r2SCAN predicts that Al at the (10-13)[1-210] symmetric tilt grain boundary in hcp Ru (1.5 solute atoms per nm²) (remark: this method missed its lab check) has a segregation energy from its most stable site in bulk Ru (negative if bound) (most stable site) of -0.51 eV.